* InGaZnO4 (amorphous), O atom (bonded to 2 Ga and 1 Zn; 3.45 Å from the defect) at an O vacancy (charge 0; the missing O was bonded to 1 In and 3 Zn; nearest metals In at 1.5 Å, Zn at 2.0 Å, Zn at 2.1 Å, Zn at 2.2 Å and Ga at 3.9 Å): LAK on r²SCAN geometries (remark: such values missed their lab check; a learned potential made the glass) quadrupole coupling C_Q of ¹⁷O 4.81 MHz